At the PBE level, AlInB2Sb4 (P-4m2) (+2% biaxial strain in the (110) plane, other dimensions held) shows a density of states N(E) averaged over approximately EF ± 0.4 eV of 0.154 states/eV per atom, a strain energy Es of 8.350 meV atom⁻¹ and an average in-plane stress (tensile positive) of 2.523 GPa.
At the PBE+D3(BJ) level, Mo2SbTe3 (P3m1) shows a density of states N(E) averaged over approximately EF ± 0.4 eV of 0.756 states/eV per atom.
According to WC, simple cubic Sb (starting from the Pm-3m structure) (remark: doubtful) has a density of states N(E) averaged over approximately EF ± 0.4 eV of 0.496 states/eV per atom.
According to r²SCAN+D3(BJ), trigonal SbGaSe2Te (P3m1) has a density of states N(E) averaged over approximately EF ± 0.4 eV of 0.216 states/eV per atom.
At the revTPSS level, orthorhombic W2RuIrO8 (Cmm2) (remark: doubtful) shows a density of states N(E) averaged over approximately EF ± 0.4 eV of 0.330 states/eV per atom.
According to PBE, orthorhombic CoGe2 (Cmce) has a density of states N(E) averaged over approximately EF ± 0.4 eV of 0.473 states/eV per atom.
At the PBE level, orthorhombic VW2NbS8 (Pmm2) (under uniaxial strain of -1% in the [100] direction) shows a density of states N(E) averaged over approximately EF ± 0.4 eV of 0.300 states/eV per atom and a spin polarisation of the electronic states near the Fermi level of -13.71 %.
According to LDA (VWN), cubic Co3N4 (Fd-3m) has a density of states N(E) averaged over approximately EF ± 0.4 eV of 0.780 states/eV per atom.